* GaNiTlF6 [P312]: r²SCAN volume 15.9 Å³/atom
* CdIn6Sr2 [P-3m1]: r²SCAN volume 28.0 Å³/atom